{"formula": "m-HfO2 (-111) slab in vacuum (P21/c, 6 cation layers)", "case": "magnesium doping in the second cation plane, 1 Mg in place of Hf plus 1 O vacancy per 44 Å², bare surfaces", "xc": "PBEsol on r2SCAN+rVV10 geometries", "remark": "the same calculation in r2SCAN+rVV10 missed its lab check; includes a move of the O vacancy to the surface", "dopant segregation energy referenced to the mid-film site, negative when segregation is favored [eV per Mg]": -0.656}